Simulation summary

## hydroxylated rutile SnO2(110), with 4.7 terminal OH and 4.7 bridging OH per nm², reaction O-H* + MoO2Cl2 → O-MoO2Cl* + HCl (first ligand exchange), 1.29 nm² cell
r²SCAN+rVV10 results
remark: not checked against measurements; sensitive to the slab's thickness
E_ads of the unreacted molecule (negative = bound): -1.04 eV
energy change on going from the separated reactants to the separated products: -0.21 eV
E(separated products, best site found) − E(separated reactants): -0.32 eV
energy change from separated reactants to products still adsorbed on the surface: -0.35 eV
energy required to desorb the gaseous product: 0.14 eV

## a-Si3N4 with 4.3 NH2/nm² and 4.3 NH/nm², reaction OctPO3H2 → C8H18O3P* + H* (by O-H scission, opening one of the surface's Si-N bonds; OctPO3H2 = octylphosphonic acid), 2.33 nm² cell, gas at 10 Pa
transition-state theory on optB88-vdW//r²SCAN+rVV10 results
remark: r2SCAN+rVV10 missed its lab check on sticking probabilities; a higher saddle may lie on the way; its edge-sharing tetrahedra may be unusually reactive; one patch of a glass that a learned potential made; the slab has a lower form
log10 of the first-order rate constant for reaction of the adsorbed species, in s⁻¹, at 250 °C: 12.1

## amorphous SiO2 with 4.1 OH per nm², reaction O-H* + Mo(C6H6)2 → O-Mo(C6H6)(C6H6·H)* at a full inhibitor layer of (dimethylamino)trimethylsilane (bound by SiMe3(NMe2) + H* → SiC3H9* + C2H7N; 2.8 per nm²), 1.45 nm² cell, gas at 10 Pa
transition-state theory on optB88-vdW//r²SCAN+rVV10 results
remark: not checked against measurements; a spectator ligand has slipped on or left its metal; a structure isn't fully relaxed; one patch of a glass that a learned potential made; the slab has a lower form; with estimated vibrations
log₁₀ of the forward reaction rate per surface site (s⁻¹) at 250 °C, back reaction ignored: -24.9

## AlCl3 adsorbed on Ge(100)-(2×1) with one SH and one H per dimer, all SH on the same side of the row, coverage 0.78 per nm², intact
r²SCAN+rVV10 results
remark: not checked against measurements
adsorption energy with respect to 1/2 Al2Cl6(g): -0.62 eV

## HF-treated amorphous InGaZnO4 (bare before treatment, 12.0 HF/nm² adsorbed), 1.16 nm² cell
r²SCAN+rVV10 results
remark: a rebuilt layer, which a real surface needn't reach; from a provisional projection; one patch of a glass that a learned potential made
F-Ga ICOHP (avg.), added F attached to 1 Ga: -6.18 eV
ICOBI bond index of the F–Ga bonds, averaged over added F with Ga coordination number 1: 0.55

## substitutional N on the C site in the Ti3AlC(001)/m-HfO2(001)/Ti3AlC(001) metal–insulator–metal stack, 2.1 Å inside the electrode from interface 1, at a site bonded to 6 Ti, 7.5×10¹³ per cm²
GGA-PBEsol results
remark: one site in one model; not checked against measurements
formation energy at the electrode's Fermi level (against N2 molecules and graphite): -2.11 eV

## uncovered (100) face of Si0.5Ge0.5, reconstructed into asymmetric dimers with primitive (2×2) periodicity, surface Si atom (bonded to Si and 2 Ge, and to Cl of the adsorbate; 0.4 Å below the adsorbate-free surface's top heavy atom) beside reacted MoO2Cl2 (split into ClMoO2 (on Ge and Si) and Cl (on Si)), coverage 0.82 per nm²
r²SCAN+rVV10 results
remark: one random arrangement of the alloy; other products may be lower
Si-Si bond distance: 2.35 Å
minimum Si–Ge bond length: 2.40 Å
longest Si–Ge bond length: 2.53 Å
substrate–adsorbate bond distance d(Si–Cl): 2.10 Å

## gaseous bis(1-dimethylamino-2-methyl-2-propoxo)germanium (Ge(dmamp)2), C atom (bonded to 3 H and C; the lower in binding energy of 2 such; one of 2 alike), isolated molecule
HSE06 ΔSCF on r²SCAN+rVV10 geometries results
C 1s CEBE (vs. vacuum, calibrated to one measured line): 289.69 eV
ΔBE(C 1s) vs. gas-phase CH4 (reference C bonded to 4 H): -1.15 eV

## interstitial O in amorphous In-Ga oxide (In:Ga = 3:1), at a site where it rests at charge 0 as a peroxide ion, with O bonded to In at 2.16 Å, In at 2.25 Å, In at 2.45 Å, and O bonded to Ga at 2.01 Å, In at 2.10 Å
DD-PBE0 results
remark: a learned potential made the glass; not checked against measurements, and a related check on crystals missed; a single hole may be bound too weakly; one site in one model; a lower form of another sort isn't counted
(1-/0) thermodynamic transition level below the conduction band edge: 0.08 eV
(2-/1-) thermodynamic transition level below the conduction band edge: 1.58 eV
(1-/0) thermodynamic transition level above the valence band edge: 2.89 eV
(2-/1-) thermodynamic transition level above the valence band edge: 1.39 eV

## C40 VSi2(0001) / 7 atomic planes of Ta-terminated rock-salt TaN(111) / C40 VSi2(0001) junction, listed from the bottom up, matched at 3:7:3 surface cells, strained by up to 3.1%, each crystal's close-packed rows turned from the last one's by 18° then 18°
RPBE results
remark: the same calculation in r2SCAN missed its lab check; an idealized interface
work of adhesion between TaN and upper VSi2: 4.16 J/m2

## splitting of CCl(g) into atomic carbon and atomic chlorine
r²SCAN-D4//ωB97X-D3(BJ) results
remark: not checked against measurements
D_0: 4.30 eV

## Si(100)-(2×1) slab fully H-capped at the dimers, one H per dimer atom, etch step (*Si)SiCl3 → *SiCl + SiCl2(g) (SiCl2 leaving; once the site has reacted with 2 HCl), 1.18 nm² cell
HSE06-D3(BJ)//r²SCAN+rVV10 results
remark: not checked against measurements
reaction energy with the adsorbed products as the final state: 1.55 eV